Calculated properties

Formula & System & Method & Remark & +3/+1 CTL referenced to the 4H-SiC VBM [eV] \\
\hline
near-interface H-decorated C_Si defect in the polar-face SiO2/4H-SiC stack & in the 4H-SiC, 0.8 Å away from interface 1 with SiO2, Si face (0001) & HISS & one site in one model; the passivant doesn't stay bonded at the defect; includes a wider rearrangement of the stack; its depth differs with its charge; the same calculation in HSE06 missed its lab check & 0.24 \\